First-principles data

At the LDA on r2SCAN+rVV10 geometries level, (001)-oriented polar orthorhombic Hf0.5Zr0.5O2 (space group Pca2_1) between short-circuited (110)-oriented tungsten electrodes (8 cation planes thick, ordered alloy, bcc W strained to fit the film, abrupt single-domain model, polarization counted from cubic fluorite, with 1/2 O removed and 1/2 F added for each outermost cation at its top interface, polarized toward the top interface) (remark: not checked against measurements) shows an E⊥ in the film (normal to the film plane, negative if opposing P) of 1.7 MV/cm.
At the LDA on r2SCAN+rVV10 geometries level, (001)-oriented polar orthorhombic HfO2 (space group Pca2_1) between short-circuited (110)-oriented molybdenum electrodes (8 cation planes thick, bcc Mo strained to fit the film, abrupt single-domain model, polarization counted from cubic fluorite, with 1 O added for each outermost cation at its top interface, polarized away from the top interface) (remark: not checked against measurements) shows an E⊥ in the film (normal to the film plane, negative if opposing P) of 0.2 MV/cm.